DFT results

* Al6N2P3As [P3m1], +1% biaxial strain in the (0001) plane: LDA strain-induced change in total energy 1.989 meV atom⁻¹, mean biaxial stress (tension positive) 1.908 GPa
* AlIn<sub>5</sub>P<sub>5</sub>Sb [P3m1, #156], +2% uniaxial strain along [1-100], other dimensions held: GGA-PBEsol strain-induced change in total energy 3.156 meV atom⁻¹, uniaxial stress (+ tensile, − compressive) 2.030 GPa
* M-Nb2O5 [I4/mmm], +2% uniaxial strain along [110], other dimensions held: r2SCAN+SOC strain-induced change in total energy 5.241 meV atom⁻¹, uniaxial stress (+ tensile, − compressive) 5.549 GPa
* Ge<sub>4</sub>NbTa<sub>2</sub>Ti<sub>3</sub> [Amm2, #38], +2% biaxial strain in the (001) plane: PET-MAD-S 1.6 (machine-learned potential) strain-induced change in total energy 10.48 meV atom⁻¹, mean biaxial stress (tension positive) 5.145 GPa
* CoRu<sub>3</sub>Si<sub>5</sub>W [P4mm, #99], -2.4% biaxial strain in the (001) plane: PET-OMat-S (machine-learned potential) strain-induced change in total energy 19.16 meV atom⁻¹, mean biaxial stress (tension positive) -10.35 GPa
* In4PbGe3Te4 [Pm], +2.25% biaxial strain in the (001) plane: r2SCAN+D3(BJ) (remark: doubtful) strain-induced change in total energy 7.438 meV atom⁻¹
* V6CrGe [Pm-3], -1.2% uniaxial strain along [001]: MACE-MPA-0 (machine-learned potential) strain-induced change in total energy 1.289 meV atom⁻¹, uniaxial stress (+ tensile, − compressive) -2.694 GPa
* F<sub>6</sub>HgPt [R-3, #148], +0.8% uniaxial strain along [0001]: GGA-PBEsol strain-induced change in total energy 0.051 meV atom⁻¹, uniaxial stress (+ tensile, − compressive) 0.202 GPa
* S<sub>5</sub>TeTiW<sub>2</sub> [Cm, #8], -1% biaxial strain in the (001) plane: GFN1-xTB (tight binding) (remark: doubtful: it relaxed to a cell whose proportions differ from the given one's by over 8%) strain-induced change in total energy 1.603 meV atom⁻¹, mean biaxial stress (tension positive) -1.550 GPa
* Fe7Sn [I4/mmm], -2% uniaxial strain along [001]: PET-OMat-S (machine-learned potential) strain-induced change in total energy 0.982 meV atom⁻¹, uniaxial stress (+ tensile, − compressive) -1.333 GPa
* Hf4MoWPb2 [P4/mmm], +1% biaxial strain in the (100) plane: r²SCAN (remark: doubtful) strain-induced change in total energy 1.941 meV atom⁻¹
* CaO<sub>6</sub>PPd [P312, #149], -3.6% biaxial strain in the (0001) plane: GGA-PBEsol strain-induced change in total energy 33.51 meV atom⁻¹, mean biaxial stress (tension positive) -13.48 GPa
* La<sub>3</sub>Ni<sub>2</sub>S<sub>6</sub> [I4/mmm, #139], +1.2% biaxial strain in the (001) plane: PET-OMat-S (machine-learned potential) strain-induced change in total energy 2.998 meV atom⁻¹, mean biaxial stress (tension positive) 1.804 GPa
* lutetium(III) fluoride [Pm-3m, #221], +2.4% uniaxial strain along [001], other dimensions held: GGA-PBEsol strain-induced change in total energy 6.466 meV atom⁻¹, uniaxial stress (+ tensile, − compressive) 4.838 GPa
* AuIn<sub>2</sub>Ti<sub>3</sub> [P4/mmm, #123], -1.5% biaxial strain in the (001) plane: r²SCAN (remark: doubtful) strain-induced change in total energy 4.617 meV atom⁻¹
* La<sub>2</sub>STe<sub>2</sub> [R-3m, #166], +1.5% biaxial strain in the (0001) plane: MACE-MPA-0+D3(BJ) (machine-learned potential) strain-induced change in total energy 1.698 meV atom⁻¹, mean biaxial stress (tension positive) 0.496 GPa
* chalcopyrite zinc tin diarsenide, +2.4% uniaxial strain along [110]: PET-OMAD-S (machine-learned potential) strain-induced change in total energy 3.233 meV atom⁻¹, uniaxial stress (+ tensile, − compressive) 1.738 GPa
* Al<sub>12</sub>CoPt<sub>3</sub> [P4/mmm, #123], -0.75% biaxial strain in the (001) plane: PET-MAD-S 1.6 (machine-learned potential) strain-induced change in total energy 1.225 meV atom⁻¹, mean biaxial stress (tension positive) -1.865 GPa
* cadmium metastannate [R-3c, #167], +2% biaxial strain in the (0001) plane: SevenNet-0+D3(BJ) (machine-learned potential) strain-induced change in total energy 10.21 meV atom⁻¹, mean biaxial stress (tension positive) 6.424 GPa
* Sc8In2AlGa [Imm2], +4.5% biaxial strain in the (100) plane: PET-OMat-S (machine-learned potential) strain-induced change in total energy 27.99 meV atom⁻¹, mean biaxial stress (tension positive) 3.988 GPa
* indium pyrosilicate [P2<sub>1</sub>/m, #11], -0.75% uniaxial strain along [100]: GGA-PBEsol strain-induced change in total energy 0.311 meV atom⁻¹, uniaxial stress (+ tensile, − compressive) -0.991 GPa
* L12 Fe<sub>3</sub>Ga, -1% uniaxial strain along [110]: MACE-MPA-0 (machine-learned potential) strain-induced change in total energy 0.449 meV atom⁻¹, uniaxial stress (+ tensile, − compressive) -1.207 GPa
* Ba<sub>2</sub>HfOS<sub>3</sub> [Immm, #71], -0.5% biaxial strain in the (001) plane: r²SCAN strain-induced change in total energy 0.879 meV atom⁻¹, mean biaxial stress (tension positive) -1.044 GPa
* bismuth nickel oxide [R3c, #161], +2% uniaxial strain along [0001]: GAM strain-induced change in total energy 1.330 meV atom⁻¹, uniaxial stress (+ tensile, − compressive) 2.035 GPa